Computed values

HSE gives interstitial H near the interface of monoclinic HfO2(001) on amorphous SiO2 (0.6 Å into the monoclinic HfO2 from interface 2, bonded to 1 O at charge +2, bonded to 1 Hf + 1 Si at charge -1) (remark: one site in one model; one charge is only metastable; its depth differs with its charge; this method missed its lab check; includes rebonding) a vertical level above valence band of monoclinic HfO2 (charge +2 to +1) of 3.17 eV, a relaxation energy after the vertical transition (charge +2 to +1) of 3.50 eV and a mass-weighted displacement ΔQ between the charge states (+2/+1) of 11.4 amu^½ Å.